Simulation summary

Task: estimate the PBEsol on rescaled r2SCAN geometries result for iodine trapped by the titanium vacancy in Al3Ti (I4/mmm) (3 Ti and 9 Al neighbouring I, after migration of one Al from its own sublattice to that of Ti) (remark: not checked against measurements; the lowest interstitial has a host atom off its site, which may take a high barrier to reach; a lower, broken-up form of the interstitial isn't counted).
Answer: binding energy of interstitial iodine to the vacancy excluding ZPE (positive for attraction) 3.26 eV and I–vacancy binding energy (relative to interstitial I, positive for attraction, with r2SCAN ZPE correction) 3.26 eV

Q: What does DFT-r2SCAN give for iodine trapped by the carbon vacancy in CTi (Fm-3m) (I adjacent to 6 Ti and 12 C) (remark: not checked against measurements; the small cell strains the interstitial, raising its energy; the small cell strains the trapped impurity, raising its energy)?
A: The binding energy of interstitial iodine to the vacancy excluding ZPE (positive for attraction) is 4.00 eV and the interstitial I–vacancy binding energy including zero-point energy (positive = attractive) is 4.00 eV.